Computed values

formula  method  remark  result
CaAg(001)/AlAs(110)  r2SCAN+rVV10 with HSE06 band edges  this method failed a lab check: a barrier's change between two metals on one substrate  n-type barrier height 0.90 eV; p-type barrier height 1.08 eV
Zr3AlN(021)/MgS(100)  r2SCAN+rVV10 with HSE06 band edges  this method failed a lab check: a barrier's change between two metals on one substrate  n-type barrier height 0.42 eV; p-type barrier height 3.41 eV
V3B4(001)/VFeSb(110)  r2SCAN+rVV10 with HSE06 band edges  this method failed a lab check: a barrier's change between two metals on one substrate  n-type barrier height 0.63 eV; p-type barrier height 0.81 eV
amorphous Sc2Si2O7/Ge stack  r2SCAN with hybrid band edges  a learned potential made the glass; this method failed its lab check  electron tunneling barrier 3.329 eV; hole tunneling barrier 3.513 eV